Simulation summary

Crystal  Space group  Theory  ΔH$_{f}$ [eV/atom]  observed
Pt4AlSi  R-3m  r2SCAN meta-GGA  -0.86  -
MgHPO$_{3}$·H$_{2}$O  Pmn2$_{1}$  DFT (PBE)  -1.72  -
Rh$_{2}$O$_{3}$ (rhodium(III) oxide)  Fddd  r2SCAN meta-GGA  -0.73  Rh2O3 (phase not stated): formation enthalpy = -91.5 kcal/mol (298 K)
Ti$_{3}$N  P6$_{3}$22  r2SCAN meta-GGA  -1.08  -
CuTaO$_{3}$  C2/m  r2SCANh  -2.31  -
CdBr2  P-3m1  HSEsol  -1.01  CdBr2 (R-3m): formation enthalpy = -314 kJ/mol (298 K)
CrGe$_{3}$Te$_{2}$  R$\bar{3}$m  r2SCAN+rVV10  -0.17  -
GaMo4S8  F-43m  r2SCAN meta-GGA  -0.93  -